First-principles data

According to DFT (r2SCAN), Sr₃BaS₆ [Imm2, orthorhombic] (remark: doubtful) has an average electron effective mass of 0.63 m₀.
According to DFT (PBEsol), Hf₂ZrGeO₈ [Pmm2, orthorhombic] has an average electron effective mass of 0.72 m₀.
At the PBE+D3(BJ) level, CdZnBe₂Se₃Te [Pmm2, orthorhombic] shows an average electron effective mass of 0.14 m₀.
According to DFT-LDA, a sheet of BiSb3Se2Te4 [Cm] (2 layers) has an average electron effective mass of 0.08 m₀.
At the DFT (PBE) level, GaAlIn₂O₆ [R3, rhombohedral] shows an average electron effective mass of 0.21 m₀.
According to DFT-LDA, a freestanding sheet of ZrSSe [C2/m, monoclinic] (number of layers: 2) has an average electron effective mass of 0.55 m₀.
According to AM05, Pb₅S₄Se [Immm, orthorhombic] (remark: doubtful) has an average electron effective mass of 0.15 m₀.
According to DFT-LDA, Zn₂Cs₂B₂As₃PO₁₆ [P1, triclinic] has an average electron effective mass of 0.56 m₀.
At the DFT (r2SCAN) level, Mo₄S₅Te₂Se [Pm, monoclinic] shows an average electron effective mass of 0.61 m₀.
At the DFT (PBE) level, Cd2Zn8Te3S3Se4 [Pm] shows an average electron effective mass of 0.11 m₀.
According to DFT (PBE), K₅Cl₃Br₂ [Immm, orthorhombic] has an average electron effective mass of 0.42 m₀.
At the PBEsol+D3 level, ZnSnSe₂ [R3m, rhombohedral] (remark: doubtful: the gap is so narrow that the bands may be inverted) shows an average electron effective mass of 0.29 m₀.
At the DFT (PBE) level, HfGe2N4 [Fd-3m] shows an average electron effective mass of 0.68 m₀.
At the r²SCAN+D3(BJ)-ATM level, a freestanding sheet of Sn₃Se₂S₄ [P1̄, triclinic] (1 layer thick) (remark: doubtful) shows an average electron effective mass of 0.36 m₀.
At the DFT (PBEsol) level, a sheet of Ga8Se5S3 shows an average electron effective mass of 0.21 m₀.
According to DFT (PBE), ScAlZnO4 [R3m] has an average electron effective mass of 0.40 m₀.
At the DFT (PBEsol) level, a freestanding sheet of Zr₂S₃Se shows an average electron effective mass of 0.41 m₀.
At the DFT (PBEsol) level, GaInScN₃ [P3m1, trigonal] shows an average electron effective mass of 0.37 m₀.
According to PBE+D3(BJ), WMo2S3Se3 [Cm] (remark: doubtful) has an average electron effective mass of 0.58 m₀.
At the DFT-LDA level, Sn4Se7S [P1] shows an average electron effective mass of 0.15 m₀.
According to rev-vdW-DF2, Mo₃WTeS₄Se₃ [Pm, monoclinic] (remark: doubtful) has an average electron effective mass of 0.67 m₀.
According to r²SCAN+D3(BJ), a freestanding sheet of Sn₄TeS₃Se₄ [P3m1, trigonal] (1 layer thick) has an average electron effective mass of 0.32 m₀.
At the DFT (PBEsol) level, PtRbCsI₆ [F4̄3m, cubic] (remark: doubtful: the gap is so narrow that the bands may be inverted) shows an average electron effective mass of 0.30 m₀.
At the PBE+D3(BJ) level, a freestanding sheet of WTeS [C2/m, monoclinic] (1 layer thick) shows an average electron effective mass of 0.61 m₀.
According to non-SCC DFTB+LJ (tight binding), r-BN has an average electron effective mass of 0.81 m₀.
At the DFT (PBE) level, HfCaO₂F₂ [R3m, rhombohedral] shows an average electron effective mass of 3.68 m₀.
At the revTPSS level, a freestanding sheet of Zr₂SSe₃ [Cm, monoclinic] (number of layers: 3) (remark: doubtful) shows an average electron effective mass of 0.42 m₀.
At the DFT-LDA level, a freestanding sheet of ZnCdCl₂Br₂ [Cm, monoclinic] (1 layer thick) shows an average electron effective mass of 0.36 m₀.
According to DFT (PBEsol), In2Ga3BAl2P8 [Pm] has an average electron effective mass of 0.34 m₀.
According to PBEsol+D3, B6P5N [P31m] has an average electron effective mass of 0.34 m₀.
At the DFT (PBEsol) level, GaLu3O6 [R3] shows an average electron effective mass of 0.37 m₀.
At the DFT (PBE) level, SnRbCsClI₅ [Imm2, orthorhombic] (remark: doubtful: the gap is so narrow that the bands may be inverted) shows an average electron effective mass of 0.23 m₀.